second transition state in the aqueous cleavage of the Si-C bond of Si(OH)3-C(SiH3)3 (a cluster model of SiC or SiCO) by acid hydrolysis with H3O⁺, 3 further explicit waters, etchant at 1 mol/L, associative path; at this point: Si-C breaks and 3 H transfers | B3LYP-D4/C-PCM | d(Si–C) for the bond to the leaving group 2.926 Å | magnitude of the imaginary frequency ν‡ 97 1/cm
SiH(CH₃)₃ + SiH₂Cl₂ → SiHCl(CH₃)₂ + SiH₂ClCH₃ TS (ligand exchange, gas phase), along the singlet reaction coordinate | ωB97X-D3(BJ) | Si···C separation in the nascent bond 1.98 Å | Mayer bond index for the forming Si-C bond 0.78
gaseous SiMe3I, name: iodotrimethylsilane | ωB97X-D3(BJ) | distance from central Si to ligand C 1.862 Å | Si–I interatomic distance 2.450 Å | θ(C–Si–C) 112 ° | θ_C-Si-I 107 °
transition state of the gas-phase ligand exchange Ni(CH2CHCH2)Cp + SiH3N(CH3)2 → Ni(N(CH3)2)Cp + SiH3CH2CHCH2, on the S = 1 surface | ωB97X-D3(BJ) | Si···C separation in the nascent bond 2.06 Å | Mayer bond index for the forming Si-C bond 0.77
gaseous SiMe2(OMe)2 | PBE0-D3(BJ) | Si-C bond length (central atom to ligand) 1.856 Å | Si-O bond length (central atom to ligand) 1.648 Å | intrinsic atomic orbital charge on the central Si 1.55 e | net Bader charge on the Si center 3.07 e
the transition state of the gas-phase ligand exchange Pt(CH3)2(cod) + Si2H6 → PtH(CH3)(cod) + CH3SiH2SiH3, singlet path, step 1 of 2; cod: 1,5-cyclooctadiene | ωB97X-D3(BJ) | Si–C distance (bond formed in the reaction) 3.06 Å | Si-C Mayer bond order (bond formed by the reaction) 0.04
gaseous Si(tBu)Cl3⁻, doublet, anion of: (tert-butyl)trichlorosilane | ωB97X-D3(BJ) | distance from central Si to ligand C 1.933 Å | minimum Si–Cl distance between central atom and ligand 2.124 Å | longest centre–ligand distance r_max(Si–Cl) 2.290 Å | min ∠C-Si-Cl 99 ° | maximum bond angle θ(C-Si-Cl) 104 ° | minimum Cl-Si-Cl angle 98 °
second transition state in the aqueous cleavage of the Si-C bond of Si(OH)3-CH(SiH3)2 (a cluster model of SiC or SiCO) by HF2⁻, 3 further explicit waters, etchant at 1 mol/L, associative path; at this point: Si-C breaks and H transfer | B3LYP-D4/C-PCM | d(Si–C) for the bond to the leaving group 2.850 Å | magnitude of the imaginary frequency ν‡ 189 1/cm